Computed values

| crystal | case | method | remark | Ga Bader charge (ground state) [e] | final-state Bader charge of Ga, including the core-hole charge [e] |
|---|---|---|---|---|---|
| bare GaN(10-10) | surface Ga atom (bonded to 3 N, and to F of the adsorbate; level with the adsorbate-free surface's top heavy atom) beside reacted HF (split into F (on Ga) and H (on N)), coverage 1.01 per nm² | r²SCAN on r²SCAN+rVV10 geometries | other products may be lower | 1.75 | 2.11 |